First-principles data

According to transition-state theory on rev-vdW-DF2//r2SCAN+rVV10 (no better than guessing on published processes), the initial uptake of Hf(NO3)4 with no inhibitor on uncovered Cu(111) compared with a SiOCH surrogate, methylated amorphous SiO2 carrying 2.8 Si-bound CH3 and 1.4 OH per nm² (10 Pa precursor partial pressure) (remark: this method missed its lab check on sticking probabilities; first steps on ideal surfaces, not a film's selectivity; one patch of a glass that a learned potential made; the slab may have a lower form; this approach missed its lab check on selectivity; uptake on Cu(111) may be too high; uptake on SiOCH may be too high) has an orders of magnitude by which uptake on Cu(111) is faster than on SiOCH at 150 °C of 2.7, an orders of magnitude by which uptake on Cu(111) is faster than on SiOCH at 250 °C of 3.5 and an orders of magnitude by which uptake on Cu(111) is faster than on SiOCH at 350 °C of 4.0.